At the PBEsol ΔSCF on r2SCAN geometries level, N<sub>i</sub> in beta-Si<sub>3</sub>N<sub>4</sub> (P6<sub>3</sub>/m) (charge -3, atom: N with 2 Si at 1.64 Å, 4.4 Å from the defect) (remark: such values missed their lab check) shows a N 1s XPS chemical shift vs. the equivalent site in the defect-free crystal of -3.11 eV and a N 1s core-level binding energy shift relative to the average over N sites in the perfect crystal of -3.40 eV.
According to r2SCAN ΔSCF on r2SCAN+rVV10 geometries, an N atom (in a molecule with no bond to the surface; bonded to 2 C and Si) of intact adsorbed SiMe2(NMe2)2 on α-cristobalite SiO<sub>2</sub> (101) with silanol number α<sub>OH</sub> = 4.9 nm⁻² (single silanols) (coverage 0.61 × 10¹⁴ cm⁻²) (remark: not checked against measurements) has a N 1s core-level shift with respect to N bound to 2 C and Si in gaseous bis(dimethylamino)dimethylsilane of 0.28 eV, an initial-state contribution to the N 1s core-level shift relative to N bonded to 2 C and Si in gas-phase SiMe2(NMe2)2 of 0.88 eV and a N 1s final-state shift referenced to N bonded to 2 C and Si in the free Me2Si(NMe2)2 molecule of -0.60 eV.
According to r2SCAN ΔSCF on r2SCAN+rVV10 geometries, an N atom (bonded to 2 C and Zr, and to Hf of the surface) of intact adsorbed ZrCp(NMe2)3 on hydroxylated m-HfO<sub>2</sub>(-111) slab with 2.3 singly coordinated and 2.3 bridge-bonded OH groups per nm² of surface (coverage 0.76 × 10¹⁴ cm⁻²) (remark: not checked against measurements) has a N 1s core-level shift relative to N bonded to 2 C and Zr in gas-phase ZrCp(NMe2)3 of 0.17 eV, an initial-state part of the N 1s shift (relative to N bonded to 2 C and Zr in gaseous ZrCp(NMe2)3) of 1.19 eV and a final-state (screening) part of the N 1s shift (relative to N bonded to 2 C and Zr in gaseous ZrCp(NMe2)3) of -1.02 eV.